Formula, Symmetry, System, measured, Method, Remark, Result
CsSrIrH6, "F-43m, cubic", lattice parameters set to CsBaIrH6 values, -, r2SCAN, -, lowest optical phonon at the zone centre (negative if imaginary) 49.67 cm⁻¹; mean electronic relative permittivity 3.256; long-wavelength refractive index (mean over directions) 1.804; birefringence (extraordinary less ordinary index) 0.000
ordered In0.5Al0.5N, "P3m1, trigonal", +1.5% [0001] uniaxial strain, "In0.5Al0.5N (alloy, wurtzite, P63mc): optical gap = 2.56 eV (film, sputtered on sapphire, degenerate n-type 10^20-10^21 cm-3, Burstein-Moss shifted)", LAK, -, calculated smallest direct gap 1.490 eV
ordered Mg0.75Zn0.25S, "P4/mmm, tetragonal", -, -, HSE06@PBE, -, calculated smallest direct gap 2.627 eV
Sc4P3N, "Pm-3m, cubic", -, -, HSE06, -, volume 17.0 Å³ per atom
CaCl2, "Pbcn, orthorhombic", -, -, r2SCAN, without LO-TO splitting, highest zone-center phonon 258 cm⁻¹
Ga2AlP3, P3m1, "+2% biaxial strain in the (0001) plane, other dimensions held", -, GLLB-SC, -, calculated smallest direct gap 2.585 eV
3R-MoS2, R3m, "+2% uniaxial strain along [1-100], other dimensions held", -, rSCAN, -, calculated smallest direct gap 1.778 eV
Ru2CuAl3, "Cmmm, orthorhombic", -, -, PET-OMat-S (machine-learned potential), -, formation energy -0.61 eV per atom
Nb3Co2Ga3, "P-62m, hexagonal", -, -, PBEsol, without LO-TO splitting, highest zone-center phonon 235 cm⁻¹
YGa6AlN8, "P-42m, tetragonal", -, -, r2SCAN, -, formation energy -0.82 eV per atom
CaZnAsI, "R-3m, rhombohedral", -, -, r2SCAN0, -, calculated smallest direct gap 2.413 eV
BaAgBiSeS2, Pm, -, -, PBEsol+D3, -, calculated band gap 1.03 eV
vacancy-ordered double perovskite Cs2TiBr6, -, -, "formation enthalpy = -1553 kJ/mol, or -1.788 eV/atom", PBEsol, -, formation energy -1.69 eV per atom
ordered GaSe0.75S1.25, "P1, triclinic", under biaxial strain of +1.2% in the (001) plane, -, DD-RSH-CAM, -, calculated smallest direct gap 2.233 eV
ordered LaNiAs0.5Sb0.25P0.25, "Imm2, orthorhombic", -, -, PBEsol, -, bulk modulus 104 GPa
RbNaS, "P4/nmm, tetragonal", -0.5% [001] uniaxial strain, -, r2SCAN, -, "energy relative to the unstrained cell 0.076 meV/atom; uniaxial stress, positive in tension -0.124 GPa"